Calculated properties

Q: What does DFT-PBEsol give for a (010)-oriented AlInN5Sc2Y surface [Imm2] (9.2 Å film)?
A: The E_vac − E_VBM is 3.89 eV.